DFT results

| formula | system | theory | remark | E_B(In 3d5/2) − E_B(substrate In 3d5/2) [eV] |
|---|---|---|---|---|
| bare (110) face of InP | surface In atom (bonded to 3 P, and to N of the adsorbate; 0.3 Å below the adsorbate-free surface's top heavy atom) beside intact adsorbed HfCp(NMe2)3, 0.68 nm⁻² coverage | PBEsol ΔSCF on r²SCAN+rVV10 geometries | its lab check passed, but had no case like this | -0.11 |